We ran HSE06 hybrid DFT on the (210) surface of pyrite-type GeN2 in Pa-3 (ending in half a plane of N over half a plane of Ge, half a plane of N and N, from the bulk band edges) and found that its electron affinity is 2.44 eV.

We ran HSE06 hybrid DFT on RbUO₃Cl (100) in P2₁/m, monoclinic (top layer Rb, then O, from the bulk band edges) and found that its electron affinity is 2.84 eV.